According to mBEEF, CoNiAgAl$_{3}$ [I4/mmm] has a ΔH$_{f}$ of -0.51 eV/atom.
At the r2SCAN level, LaRu2AlO6 [Pmn21] shows a ΔH$_{f}$ of -2.07 eV/atom.
At the PET-MAD-S 1.6 (machine-learned potential) level, Hf4Bi7Sb [I-42m] shows a ΔH$_{f}$ of -0.13 eV/atom.
According to r2SCAN, Ba$_{2}$Pt$_{3}$Zn$_{6}$ [P$\bar{6}$2m] has a ΔH$_{f}$ of -0.50 eV/atom.